Relaxed structures from a DFT study of these cases:
- C on Si's site with added H near the interface of SiO2 on Si(001) (model 3)
- C on Si's site near the interface of SiO2 on Si(001) (model 3)

They can include metastable forms and reference structures, such as a clean host or a free molecule. Learned potentials proposed many of the starting structures, and made any amorphous part.

A periodic cell (CH7O69Si132, charge +1), relaxed in HSE06:
209
Lattice="10.8886 0 0 0 10.8886 0 0.5359 0.1607 30.0152" pbc="T T T"
O 2.85 8.155 0.181
O 8.349 2.678 0.275
Si 4.428 4.106 0.641
Si 1.694 7.07 0.629
Si 3.964 9.28 0.648
Si 1.32 1.235 0.731
Si 7.272 1.541 0.786
Si 7.494 7.34 0.797
Si 9.173 9.074 0.758
Si 9.468 3.741 0.85
Si 2.855 5.388 1.873
Si 8.358 5.477 1.994
Si 0.121 8.172 1.982
Si 5.613 8.17 1.955
Si 2.853 10.871 1.995
Si 5.699 2.746 2.059
Si 8.324 10.812 2.103
Si 0.084 2.578 2.182
Si 4.262 1.345 3.329
Si 1.528 4.044 3.327
Si 4.261 6.726 3.277
Si 7.018 4.114 3.417
Si 9.753 6.746 3.386
Si 1.49 9.514 3.369
Si 6.877 9.523 3.414
Si 9.67 1.219 3.518
Si 2.893 2.692 4.691
Si 0.2 5.382 4.738
Si 5.59 5.422 4.728
Si 2.89 8.101 4.651
Si 8.312 8.118 4.687
Si 8.333 2.678 4.766
Si 0.175 10.797 4.822
Si 5.566 10.885 4.762
Si 1.545 1.323 6.082
Si 6.958 1.325 6.113
Si 4.242 4.045 6.075
Si 9.73 4.014 6.098
Si 1.555 6.754 6.07
Si 6.967 6.77 6.077
Si 9.664 9.435 6.105
Si 4.218 9.469 6.062
Si 5.603 2.693 7.433
Si 8.334 5.376 7.407
Si 0.161 8.082 7.427
Si 5.599 8.129 7.431
Si 2.875 10.83 7.428
Si 0.196 2.656 7.465
Si 2.887 5.393 7.452
Si 8.321 10.816 7.455
Si 4.248 1.315 8.755
Si 9.701 1.287 8.799
Si 1.56 4.005 8.835
Si 6.981 4.032 8.787
Si 9.703 6.702 8.771
Si 4.242 6.771 8.801
Si 1.504 9.466 8.776
Si 6.962 9.451 8.825
Si 8.335 2.654 10.14
Si 11.04 5.347 10.148
Si 5.615 5.399 10.127
Si 8.331 8.018 10.139
Si 5.587 10.869 10.113
Si 2.959 2.651 10.187
Si 2.858 8.131 10.155
Si 11.053 10.805 10.157
Si 1.569 1.273 11.489
Si 6.94 1.313 11.487
Si 4.369 4.017 11.55
Si 9.682 4.002 11.527
Si 1.514 6.706 11.485
Si 9.682 9.388 11.461
Si 4.218 9.55 11.472
Si 6.983 6.657 11.552
Si 5.637 8.199 12.727
Si 8.26 10.734 12.731
Si 11.1 2.629 12.802
Si 2.904 5.345 12.825
Si 10.968 7.978 12.845
Si 2.922 10.889 12.938
Si 5.833 2.78 12.98
Si 8.201 5.146 12.978
Si 9.653 1.199 13.962
C 7.171 3.813 14.001
Si 4.268 6.866 14.012
Si 1.506 9.344 14.129
Si 1.529 4.032 14.189
Si 6.875 9.503 14.207
Si 4.282 1.476 14.327
Si 9.544 6.67 14.283
H 6.566 4.413 14.694
Si 8.282 2.668 15.147
Si 10.914 10.667 15.36
Si 11.035 5.364 15.528
Si 2.887 8.046 15.631
Si 8.206 8.158 15.597
Si 5.55 10.887 15.611
Si 3.022 3.003 15.711
Si 5.163 6.407 16.03
O 1.028 0.813 16.125
Si 9.959 3.588 16.56
Si 7.222 1.238 16.723
Si 9.332 9.776 16.826
Si 1.638 6.501 16.938
Si 3.985 9.68 16.905
Si 3.976 4.696 16.994
O 8.347 0.146 17.22
Si 0.728 2.015 17.167
O 2.248 2.619 17.16
Si 6.859 7.336 17.352
H 2.994 10.625 17.476
O 2.661 5.434 17.648
H 9.428 3.975 17.88
O 6.75 2.137 17.999
O 4.981 4.098 18.106
O 0.905 7.346 18.103
O 9.806 9.078 18.228
O 11.089 1.348 18.534
Si 5.355 8.741 18.498
Si 6.275 3.445 18.814
O 7.483 4.53 18.889
O 9.45 6.507 18.894
Si 10.478 7.771 18.923
Si 7.899 6.076 19.163
O 5.948 10.002 19.344
O 4.781 7.656 19.589
Si 10.859 1.328 20.132
O 5.824 3.05 20.29
O 10.943 8.199 20.401
O 9.28 1.288 20.542
O 0.655 2.671 20.67
O 7.692 6.362 20.746
O 0.625 10.836 20.687
O 4.553 0.831 20.874
Si 5.608 10.508 20.854
O 3.244 3.079 20.957
Si 4.672 2.406 21.223
Si 4.57 7.741 21.208
O 1.563 5.035 21.426
Si 10.86 9.508 21.354
O 6.986 0.155 21.468
O 3.046 7.313 21.504
Si 1.772 3.417 21.557
O 4.935 9.261 21.642
O 9.283 9.789 21.604
Si 8.564 0.347 21.667
O 5.528 6.742 22.022
Si 7.017 6.152 22.216
Si 2.317 6.134 22.344
O 6.978 4.59 22.644
O 5.18 2.623 22.736
O 0.73 9.227 22.736
O 1.557 2.849 23.045
O 8.781 0.993 23.117
O 3.448 5.299 23.137
O 1.331 6.783 23.43
O 7.762 6.98 23.381
Si 6.188 3.54 23.607
H 1.986 3.258 23.802
Si 0.663 8.158 23.944
O 10.034 7.832 24.304
O 7.17 2.57 24.435
Si 8.07 1.228 24.542
O 5.324 4.396 24.669
Si 3.897 5.139 24.671
Si 8.614 7.253 24.734
O 7.166 10.817 24.938
O 1.409 8.753 25.223
O 2.733 4.202 25.311
O 4.021 6.582 25.36
O 8.786 5.853 25.542
O 9.27 1.466 25.591
O 7.942 8.382 25.684
O 5.429 8.826 25.748
Si 6.868 9.566 25.938
H 2.884 10.67 25.942
O 0.752 2.675 26.179
Si 4.524 7.667 26.45
Si 2.163 9.496 26.443
Si 2.028 3.561 26.618
Si 10.15 2.247 26.687
O 9.377 3.638 27.021
Si 8.987 5.215 27.018
O 3.227 8.417 27.062
O 3.124 2.63 27.345
O 5.308 4.142 27.435
O 6.918 10.187 27.436
O 1.08 9.976 27.545
O 1.614 4.778 27.582
O 5.368 6.827 27.559
O 5.364 1.437 27.778
O 7.597 5.393 27.81
O 10.184 6.041 27.759
O 10.35 1.197 27.912
Si 4.571 2.82 28.03
Si 6.019 5.446 28.107
Si 6.152 0.224 28.517
Si 0.59 5.512 28.585
Si 11.023 10.764 28.588
O 9.933 9.725 29.202
O 1.413 6.686 29.324
O 5.118 10.174 29.337
H 7.75 7.249 29.383
O 7.222 0.914 29.502
O 4.413 3.123 29.613
O 10.939 4.423 29.64
O 5.788 5.345 29.716
H 2.42 2.319 29.764
O 0.967 0.314 29.898

A periodic cell (CH7O69Si132, charge +1), relaxed in HSE06:
209
Lattice="10.8886 0 0 0 10.8886 0 0.5359 0.1607 30.0152" pbc="T T T"
O 2.871 8.189 0.168
O 8.372 2.713 0.266
Si 4.465 4.118 0.634
Si 1.714 7.101 0.608
Si 3.983 9.311 0.649
Si 1.35 1.27 0.711
Si 7.306 1.566 0.776
Si 9.486 3.779 0.847
Si 7.526 7.376 0.799
Si 9.209 9.103 0.768
Si 2.89 5.423 1.848
Si 2.886 0.029 1.988
Si 8.391 5.519 1.997
Si 0.162 8.212 1.982
Si 5.644 8.213 1.952
Si 5.744 2.78 2.057
Si 8.368 10.855 2.101
Si 0.117 2.618 2.166
Si 4.302 1.392 3.321
Si 1.566 4.091 3.308
Si 4.29 6.768 3.266
Si 7.054 4.161 3.416
Si 9.792 6.794 3.382
Si 1.526 9.568 3.365
Si 6.913 9.572 3.406
Si 9.709 1.272 3.517
Si 2.934 8.162 4.643
Si 2.947 2.76 4.675
Si 0.252 5.441 4.726
Si 5.631 5.48 4.722
Si 8.359 8.179 4.679
Si 5.615 0.056 4.754
Si 8.383 2.74 4.765
Si 0.225 10.864 4.822
Si 1.607 1.404 6.068
Si 7.007 1.387 6.107
Si 4.294 4.106 6.078
Si 9.783 4.085 6.089
Si 1.601 6.82 6.061
Si 7.01 6.837 6.064
Si 4.266 9.537 6.051
Si 9.711 9.501 6.099
Si 5.668 2.76 7.439
Si 2.947 5.477 7.444
Si 8.39 5.458 7.39
Si 0.214 8.158 7.422
Si 5.655 8.209 7.419
Si 2.944 10.922 7.414
Si 0.27 2.747 7.451
Si 8.378 10.891 7.45
Si 1.565 9.568 8.744
Si 4.317 1.39 8.772
Si 9.784 1.369 8.767
Si 1.619 4.111 8.833
Si 7.059 4.109 8.778
Si 9.739 6.795 8.766
Si 4.301 6.861 8.793
Si 7.012 9.533 8.821
Si 5.665 0.057 10.145
Si 8.458 2.748 10.114
Si 0.209 5.472 10.139
Si 5.691 5.487 10.1
Si 8.374 8.117 10.147
Si 2.927 8.261 10.123
Si 0.23 10.893 10.138
Si 3.026 2.756 10.175
Si 1.543 6.896 11.441
Si 1.643 1.365 11.461
Si 7.096 1.394 11.455
Si 4.436 4.133 11.526
Si 9.796 4.089 11.531
Si 9.737 9.498 11.452
Si 4.291 9.616 11.511
Si 7.036 6.735 11.553
Si 2.974 5.567 12.704
Si 0.341 2.724 12.817
Si 5.677 8.224 12.786
Si 8.38 10.843 12.783
Si 2.977 0.117 12.93
Si 5.981 2.885 12.884
Si 11.021 8.156 12.867
Si 8.303 5.245 12.952
Si 9.761 1.348 14.035
C 7.271 3.908 13.964
Si 1.72 4.205 14.087
Si 4.199 6.991 14.109
Si 4.498 1.566 14.197
Si 6.96 9.549 14.192
Si 1.5 9.574 14.203
Si 9.622 6.772 14.265
H 6.624 4.512 14.65
Si 8.326 2.772 15.178
Si 3.642 3.485 15.307
Si 11.132 5.418 15.452
Si 11.024 10.941 15.532
Si 8.187 8.146 15.631
Si 2.811 8.205 15.578
Si 5.606 10.921 15.565
Si 5.123 5.618 15.72
O 1.13 1.132 16.329
Si 9.971 3.752 16.578
Si 7.225 1.271 16.704
Si 1.674 6.57 16.877
Si 4.02 9.729 16.858
Si 9.354 9.832 16.874
Si 6.67 7.035 17.194
O 8.331 0.179 17.251
Si 0.668 2.238 17.441
Si 3.223 3.924 17.502
O 2.815 5.523 17.474
H 3.095 10.704 17.495
H 9.386 4.308 17.809
O 6.596 2.116 17.947
O 1.987 3.016 18.047
O 0.861 7.24 18.106
O 9.833 9.068 18.241
O 4.63 3.873 18.305
Si 5.265 8.56 18.409
O 10.847 1.371 18.601
Si 6.077 3.348 18.848
O 9.328 6.489 18.826
O 7.241 4.479 18.855
Si 10.421 7.697 18.898
Si 7.78 6.007 19.094
O 5.962 9.74 19.323
O 4.607 7.516 19.491
Si 10.732 1.209 20.2
O 5.787 2.887 20.344
O 10.876 8.056 20.399
O 9.162 1.134 20.606
O 0.535 10.694 20.639
O 7.639 6.273 20.696
O 4.554 0.653 20.834
O 0.57 2.485 20.83
Si 5.573 10.293 20.815
O 3.192 2.859 21.037
Si 4.448 7.573 21.119
Si 4.643 2.212 21.267
O 2.933 7.143 21.447
Si 10.819 9.367 21.351
O 1.516 4.84 21.477
O 6.927 10.79 21.509
O 4.822 9.081 21.579
Si 8.491 0.163 21.724
Si 1.732 3.227 21.657
O 9.252 9.63 21.666
O 5.434 6.572 21.898
Si 6.935 6.04 22.151
Si 2.249 5.987 22.35
O 6.919 4.476 22.58
O 0.747 9.103 22.706
O 5.172 2.446 22.774
O 8.727 0.851 23.149
O 3.421 5.212 23.139
O 1.562 2.707 23.167
O 1.272 6.652 23.438
O 7.621 6.88 23.352
Si 6.167 3.438 23.586
H 2.001 3.155 23.896
Si 0.594 8.038 23.915
O 9.933 7.749 24.156
O 7.191 2.531 24.433
Si 8.065 1.18 24.573
O 5.314 4.313 24.641
Si 3.904 5.084 24.664
Si 8.53 7.186 24.666
O 7.138 10.801 25
O 1.261 8.611 25.249
O 2.743 4.175 25.339
O 4.062 6.54 25.321
O 8.759 5.811 25.501
O 9.29 1.446 25.586
O 7.899 8.329 25.632
O 5.4 8.821 25.775
H 2.806 10.539 25.777
Si 6.854 9.525 25.961
O 0.765 2.674 26.217
Si 4.504 7.633 26.433
Si 2.095 9.409 26.384
Si 10.153 2.24 26.69
Si 2.049 3.547 26.655
O 9.366 3.627 27.011
Si 8.994 5.208 26.988
O 3.171 8.348 27.011
O 3.154 2.614 27.369
O 5.341 4.133 27.426
O 1.082 9.978 27.512
O 6.944 10.13 27.468
O 1.659 4.777 27.613
O 5.351 6.811 27.553
O 10.216 6.035 27.692
O 5.417 1.433 27.759
O 7.617 5.421 27.799
O 10.348 1.194 27.918
Si 4.614 2.808 28.029
Si 6.039 5.446 28.096
Si 6.191 0.219 28.516
Si 0.606 5.538 28.566
Si 11.052 10.77 28.576
O 9.972 9.735 29.209
O 1.413 6.726 29.308
O 5.133 10.204 29.339
H 7.791 7.279 29.384
O 7.259 0.92 29.499
O 4.473 3.113 29.615
O 10.936 4.47 29.629
O 5.82 5.353 29.705
H 2.443 2.371 29.756
O 1.026 0.336 29.863

A periodic cell (CH7O69Si132, net moment 1 μB), relaxed in HSE06:
209
Lattice="10.8886 0 0 0 10.8886 0 0.5359 0.1607 30.0152" pbc="T T T"
O 2.841 8.156 0.182
O 8.34 2.678 0.277
Si 4.424 4.105 0.648
Si 1.686 7.069 0.635
Si 1.312 1.241 0.735
Si 3.955 9.281 0.654
Si 7.264 1.541 0.794
Si 7.486 7.344 0.802
Si 9.166 9.077 0.763
Si 9.458 3.742 0.857
Si 2.849 5.388 1.878
Si 8.349 5.479 1.999
Si 0.113 8.174 1.987
Si 5.603 8.173 1.962
Si 2.843 10.874 1.999
Si 5.691 2.747 2.067
Si 8.316 10.813 2.111
Si 0.072 2.578 2.189
Si 4.251 1.348 3.337
Si 1.519 4.046 3.333
Si 4.252 6.729 3.287
Si 7.008 4.118 3.424
Si 9.743 6.75 3.393
Si 1.478 9.519 3.374
Si 6.867 9.526 3.422
Si 9.658 1.223 3.528
Si 2.883 2.696 4.7
Si 0.19 5.387 4.745
Si 5.581 5.424 4.738
Si 2.877 8.107 4.658
Si 8.302 8.121 4.696
Si 8.322 2.683 4.775
Si 0.164 10.802 4.831
Si 5.555 10.889 4.77
Si 1.534 1.329 6.093
Si 6.945 1.331 6.122
Si 4.231 4.048 6.086
Si 9.719 4.02 6.106
Si 1.543 6.761 6.078
Si 6.957 6.773 6.088
Si 9.652 9.44 6.115
Si 4.203 9.475 6.069
Si 5.592 2.696 7.448
Si 8.327 5.382 7.421
Si 0.148 8.088 7.439
Si 5.581 8.132 7.435
Si 2.864 10.838 7.44
Si 0.185 2.664 7.475
Si 2.878 5.403 7.46
Si 8.306 10.821 7.465
Si 4.234 1.323 8.774
Si 9.687 1.294 8.806
Si 1.548 4.021 8.84
Si 6.97 4.04 8.8
Si 9.692 6.713 8.79
Si 4.23 6.777 8.816
Si 1.493 9.472 8.787
Si 6.938 9.455 8.828
Si 5.606 5.405 10.144
Si 8.297 8.024 10.144
Si 5.565 10.862 10.13
Si 2.948 2.676 10.194
Si 8.324 2.66 10.151
Si 11.041 5.365 10.166
Si 2.847 8.138 10.17
Si 11.039 10.814 10.162
Si 9.654 9.393 11.449
Si 1.56 1.292 11.483
Si 6.926 1.309 11.488
Si 9.678 4.013 11.53
Si 1.522 6.714 11.518
Si 4.205 9.541 11.505
Si 4.353 4.036 11.572
Si 6.961 6.668 11.579
Si 8.248 10.739 12.736
Si 11.101 2.65 12.803
Si 10.931 7.991 12.828
Si 5.594 8.169 12.781
Si 2.954 5.402 12.879
Si 2.889 10.904 12.935
Si 5.816 2.773 12.979
Si 8.193 5.147 12.985
Si 9.627 1.236 13.952
C 7.167 3.795 13.978
Si 1.41 9.404 14.104
Si 1.549 4.049 14.179
Si 4.24 6.926 14.185
Si 6.869 9.501 14.211
Si 4.262 1.472 14.338
Si 9.541 6.676 14.29
H 6.566 4.407 14.683
Si 8.264 2.678 15.14
Si 10.87 10.727 15.344
Si 11.057 5.378 15.524
Si 2.777 8.164 15.525
Si 8.217 8.173 15.609
Si 5.544 10.885 15.617
Si 3.023 3.02 15.726
Si 5.544 6.087 15.907
O 1.024 0.845 16.104
Si 9.947 3.61 16.54
Si 7.221 1.236 16.727
Si 9.34 9.792 16.823
Si 4.104 4.685 16.946
Si 1.696 6.559 16.873
Si 3.967 9.65 16.868
Si 0.714 2.039 17.151
O 2.22 2.662 17.167
O 8.338 0.142 17.251
Si 6.893 7.306 17.358
O 2.822 5.557 17.51
H 3.052 10.621 17.526
H 9.412 3.995 17.859
O 6.758 2.144 18.002
O 0.958 7.313 18.107
O 4.919 4.041 18.197
O 9.851 9.057 18.201
Si 5.35 8.681 18.441
O 11.085 1.355 18.52
Si 6.273 3.442 18.83
O 7.472 4.538 18.903
O 9.508 6.479 18.925
Si 10.524 7.751 18.902
Si 7.937 6.082 19.152
O 5.899 9.976 19.294
O 4.775 7.625 19.571
Si 10.872 1.328 20.114
O 5.875 3.017 20.322
O 10.983 8.201 20.384
O 9.296 1.288 20.538
O 0.676 2.663 20.664
O 7.728 6.357 20.75
O 0.642 10.839 20.677
Si 5.605 10.48 20.805
O 4.56 0.813 20.879
O 3.272 3.07 20.97
Si 4.698 2.386 21.226
Si 4.581 7.722 21.18
Si 10.88 9.505 21.331
O 6.998 0.12 21.403
O 1.58 5.024 21.421
Si 1.794 3.406 21.548
O 3.057 7.308 21.508
Si 8.566 0.331 21.635
O 4.952 9.24 21.622
O 9.302 9.781 21.585
O 5.537 6.721 22.005
Si 7.03 6.146 22.199
Si 2.325 6.129 22.335
O 5.19 2.605 22.75
O 6.99 4.587 22.651
O 0.733 9.226 22.728
O 1.566 2.845 23.042
O 8.751 0.972 23.096
O 3.45 5.295 23.142
O 1.329 6.776 23.419
O 7.758 6.979 23.38
Si 6.196 3.536 23.604
H 2.003 3.255 23.791
Si 0.665 8.153 23.929
O 10.037 7.829 24.305
O 7.18 2.572 24.443
Si 8.069 1.223 24.528
O 5.331 4.391 24.672
Si 3.905 5.134 24.671
Si 8.613 7.253 24.726
O 7.164 10.819 24.948
O 1.412 8.744 25.212
O 2.741 4.203 25.321
O 4.028 6.577 25.363
O 8.783 5.854 25.54
O 9.284 1.459 25.565
O 7.944 8.382 25.682
O 5.43 8.825 25.757
Si 6.87 9.564 25.942
H 2.878 10.663 25.943
O 0.755 2.674 26.177
Si 2.157 9.485 26.437
Si 4.525 7.663 26.452
Si 2.03 3.56 26.621
Si 10.149 2.241 26.671
O 9.372 3.631 27.007
Si 8.985 5.209 27.012
O 3.223 8.411 27.06
O 3.122 2.624 27.35
O 5.305 4.138 27.437
O 6.918 10.182 27.443
O 1.069 9.964 27.537
O 1.613 4.772 27.59
O 5.368 6.824 27.564
O 5.361 1.433 27.781
O 7.596 5.384 27.809
O 10.183 6.032 27.756
O 10.344 1.189 27.896
Si 4.57 2.816 28.035
Si 6.019 5.441 28.11
Si 6.149 0.22 28.522
Si 0.585 5.506 28.589
Si 11.02 10.762 28.581
O 9.93 9.729 29.205
O 1.406 6.683 29.328
O 5.112 10.171 29.339
H 7.741 7.254 29.387
O 7.216 0.912 29.507
O 4.412 3.121 29.616
O 10.928 4.419 29.642
O 5.787 5.34 29.718
H 2.413 2.335 29.778
O 0.973 0.323 29.88

A periodic cell (CH7O69Si132, charge -1), relaxed in HSE06:
209
Lattice="10.8886 0 0 0 10.8886 0 0.5359 0.1607 30.0152" pbc="T T T"
O 2.841 8.153 0.181
O 8.341 2.674 0.277
Si 1.686 7.066 0.639
Si 1.312 1.239 0.739
Si 4.426 4.106 0.653
Si 3.954 9.278 0.658
Si 7.263 1.538 0.798
Si 7.487 7.341 0.805
Si 9.167 9.076 0.765
Si 9.458 3.738 0.861
Si 2.849 5.386 1.883
Si 8.35 5.475 2.002
Si 0.113 8.171 1.99
Si 5.603 8.169 1.966
Si 2.842 10.87 2.002
Si 5.692 2.744 2.07
Si 8.314 10.81 2.114
Si 0.071 2.574 2.193
Si 4.252 1.343 3.341
Si 1.52 4.04 3.338
Si 4.253 6.724 3.293
Si 7.011 4.111 3.427
Si 9.744 6.745 3.397
Si 1.479 9.514 3.379
Si 6.867 9.52 3.427
Si 9.659 1.217 3.533
Si 2.884 2.69 4.706
Si 5.584 5.416 4.742
Si 2.876 8.101 4.665
Si 8.302 8.114 4.702
Si 8.323 2.676 4.782
Si 0.191 5.381 4.75
Si 0.165 10.795 4.836
Si 5.556 10.883 4.775
Si 1.536 1.322 6.098
Si 6.947 1.323 6.129
Si 4.235 4.041 6.093
Si 9.721 4.013 6.113
Si 1.543 6.754 6.086
Si 6.959 6.762 6.093
Si 9.654 9.432 6.122
Si 4.204 9.469 6.076
Si 8.33 5.373 7.43
Si 0.147 8.081 7.45
Si 5.58 8.119 7.438
Si 2.864 10.831 7.449
Si 0.188 2.657 7.481
Si 5.594 2.687 7.457
Si 2.882 5.397 7.466
Si 8.306 10.811 7.472
Si 4.237 1.312 8.784
Si 9.689 1.286 8.81
Si 1.555 4.013 8.846
Si 6.971 4.032 8.809
Si 9.694 6.702 8.803
Si 4.23 6.77 8.829
Si 6.939 9.435 8.83
Si 1.495 9.464 8.797
Si 5.562 10.833 10.13
Si 2.956 2.673 10.204
Si 8.329 2.65 10.156
Si 5.609 5.398 10.155
Si 11.054 5.358 10.176
Si 8.29 8.006 10.157
Si 2.846 8.132 10.186
Si 11.04 10.806 10.17
Si 1.566 1.287 11.485
Si 6.926 1.282 11.472
Si 9.687 4.007 11.531
Si 1.53 6.705 11.54
Si 9.653 9.378 11.451
Si 4.207 9.526 11.529
Si 4.357 4.034 11.589
Si 6.954 6.656 11.603
Si 8.245 10.721 12.736
Si 11.11 2.646 12.805
Si 10.921 7.979 12.84
Si 5.566 8.134 12.819
Si 2.982 5.423 12.91
Si 2.888 10.903 12.946
Si 5.83 2.74 12.958
Si 8.197 5.127 12.986
Si 9.644 1.212 13.939
C 7.213 3.717 13.909
Si 1.399 9.403 14.105
Si 1.562 4.051 14.176
Si 6.864 9.487 14.213
Si 4.261 1.483 14.345
Si 9.519 6.671 14.307
Si 4.273 6.894 14.291
H 6.633 4.34 14.635
Si 8.283 2.65 15.104
Si 10.87 10.72 15.346
Si 11.065 5.384 15.518
Si 2.773 8.18 15.511
Si 8.194 8.169 15.638
Si 5.544 10.884 15.612
Si 3.05 3.066 15.743
Si 5.753 5.909 15.785
O 1.021 0.842 16.104
Si 9.945 3.61 16.513
Si 7.222 1.247 16.709
Si 9.326 9.8 16.82
Si 4.167 4.777 16.908
Si 1.706 6.579 16.864
Si 3.962 9.655 16.865
Si 0.72 2.052 17.133
O 2.224 2.674 17.16
O 8.338 0.161 17.26
Si 6.824 7.287 17.339
O 2.845 5.595 17.491
H 3.061 10.645 17.515
H 9.389 3.988 17.827
O 6.744 2.176 17.966
O 0.951 7.312 18.106
O 4.902 4.093 18.209
O 9.857 9.078 18.204
Si 5.348 8.683 18.436
O 11.093 1.378 18.516
Si 6.26 3.472 18.802
O 7.473 4.548 18.922
O 9.496 6.491 18.922
Si 10.515 7.757 18.888
Si 7.913 6.11 19.125
O 5.88 9.986 19.304
O 4.751 7.647 19.586
Si 10.865 1.337 20.101
O 5.867 3.01 20.295
O 10.974 8.202 20.378
O 9.288 1.293 20.529
O 0.66 2.667 20.68
O 7.716 6.387 20.738
O 0.631 10.847 20.672
Si 5.592 10.488 20.808
O 4.544 0.819 20.897
O 3.263 3.081 20.967
Si 4.694 2.398 21.206
Si 4.575 7.738 21.187
Si 10.868 9.509 21.315
O 6.986 0.132 21.411
O 1.571 5.031 21.427
Si 1.787 3.412 21.544
O 3.051 7.324 21.533
Si 8.556 0.336 21.622
O 4.949 9.252 21.645
O 9.291 9.786 21.579
O 5.527 6.734 22.018
Si 7.028 6.165 22.18
Si 2.316 6.137 22.337
O 6.996 4.605 22.644
O 5.187 2.63 22.733
O 0.718 9.232 22.719
O 1.568 2.857 23.045
O 8.75 0.973 23.089
O 3.437 5.298 23.148
O 1.317 6.778 23.425
O 7.76 6.989 23.375
Si 6.198 3.552 23.585
H 2.024 3.268 23.782
Si 0.659 8.163 23.92
O 10.036 7.844 24.319
O 7.177 2.581 24.428
Si 8.065 1.231 24.514
O 5.336 4.402 24.665
Si 3.908 5.138 24.667
Si 8.608 7.262 24.72
O 7.158 10.83 24.948
O 1.416 8.759 25.2
O 2.752 4.204 25.33
O 4.027 6.581 25.365
O 8.781 5.865 25.541
O 9.277 1.469 25.557
O 7.935 8.388 25.68
O 5.423 8.834 25.76
Si 6.865 9.573 25.938
H 2.879 10.671 25.95
O 0.754 2.676 26.176
Si 2.154 9.491 26.431
Si 4.521 7.668 26.452
Si 2.029 3.562 26.621
Si 10.145 2.245 26.664
O 9.372 3.637 27.002
Si 8.981 5.215 27.009
O 3.217 8.414 27.058
O 3.115 2.625 27.359
O 5.298 4.14 27.437
O 6.915 10.187 27.442
O 1.062 9.966 27.53
O 1.605 4.774 27.587
O 5.363 6.828 27.565
O 5.356 1.435 27.784
O 7.59 5.384 27.804
O 10.177 6.034 27.762
O 10.337 1.189 27.888
Si 4.565 2.818 28.038
Si 6.014 5.443 28.11
Si 6.146 0.221 28.525
Si 0.58 5.505 28.592
Si 11.016 10.765 28.578
O 9.93 9.732 29.206
O 1.404 6.679 29.33
O 5.111 10.169 29.34
H 7.742 7.253 29.389
O 7.214 0.914 29.507
O 4.413 3.124 29.619
O 10.926 4.414 29.641
O 5.786 5.34 29.717
H 2.418 2.338 29.789
O 0.976 0.331 29.869
